In2Ca2S5 (space group No. 164) by rVV10 -> lowest optical phonon at the zone centre (negative if imaginary) 29.92 cm⁻¹